[PBEsol] Zn7S5SeTe (space group No. 160), neutral Se_S (site 1 of 5), 42-atom cell: computed largest spacing between adjacent energy levels near the Fermi level = 0.220 eV, computed HOMO-LUMO gap = 0.220 eV
[PBEsol] TlAt (space group Fm-3m), (001) surface, 10.5 Å film: VBM depth below vacuum = 4.98 eV
[PBEsol] titanium trisulfide (space group No. 11), Cu_Ti, 1 in 8: computed HOMO-LUMO gap = 0.000 eV
[vdW-DF2] Y3RuAl3Sn2 (space group P-62m), (10-10) surface, 18.6 Å film: density of states within about 0.2 eV of the Fermi energy = 0.499 states/eV per atom